- orthorhombic VPt2Si3 in Pmc2_1, neutral vanadium antisite on the Si site (9-fold site), supercell of 24 atoms: GGA-PBE density of states within about 0.4 eV of the Fermi level 0.350 states/eV per atom
- hexagonal Ti4InAlN2 in P-6m2, In_{Ti}^{0} (site 1 of 2), supercell of 32 atoms: GGA-PBE density of states within about 0.4 eV of the Fermi level 0.493 states/eV per atom
- NaAgH2O2 in C2: GGA-PBE (remark: doubtful) density of states within about 0.4 eV of the Fermi level 0.032 states/eV per atom
- monoclinic ordered Sn0.1Ge0.7Si0.2 in Cm, As_{Ge} (site 4 of 7), 1/21 substitution: r²SCAN density of states within about 0.4 eV of the Fermi level 0.141 states/eV per atom